DFT results

Crystal & Symmetry & System & Functional & Remark & Top optical phonon [cm-1] & measured \\
\hline
CdHg$_{3}$Te$_{4}$ & R3m, no. 160 & - & Stillinger-Weber (force field) & without LO-TO splitting & 198 & - \\
ZnCuSi & F-43m, no. 216 & - & DFT (LDA) & without LO-TO splitting & 313 & - \\
TlMgGaI$_{2}$Br$_{4}$ & C2, no. 5 & on the lattice of TlMgInI2Br4 & DFT (r2SCAN) & without LO-TO splitting & 228 & - \\
Sc$_{5}$SbP$_{4}$ & Immm, no. 71 & - & DFT (r2SCAN) & without LO-TO splitting & 340 & - \\
rock salt zirconium carbide & - & -2% uniaxial strain along [111] & hybrid DFT (HSE06) & without LO-TO splitting & 429 & unstrained ZrC (Fm-3m): zone-centre TO phonon = 13 THz, or 434 cm⁻¹ (zone-centre optical mode, TO and LO not distinguished) \\
Cu3Au-type HfIr$_{3}$ & - & - & hybrid DFT (HSE06) & without LO-TO splitting & 179 & - \\
Zr$_{4}$Au & I4/mmm, no. 139 & - & EAM (force field) & without LO-TO splitting & 187 & - \\
CoAg7 & I4/mmm & on the lattice of CoPd7 & DFT (r2SCAN) & without LO-TO splitting & 239 & - \\